Crystal	Space group	Theory	Remark	Result
VZnSe2 (vanadium zinc selenide)	P-4m2	MS-B86bl	-	mean density of states in a window of roughly ±0.4 eV centred on EF 0.468 states/eV per atom; highest spin moment of any atom 2.524 Bohr magnetons
Ti5CuAl4 intermetallic	P4/mmm	DFT-LDA	doubtful: it includes the strain energy of another functional's geometry	ΔEf -0.36 eV/atom